crystal  space group  functional  cell volume per atom [Å³ per atom]
tetragonal Zr2Au3  P4/nmm  r2SCAN meta-GGA  19.2
tetragonal Cu3WAs2  P-4m2  DFT-LDA  14.1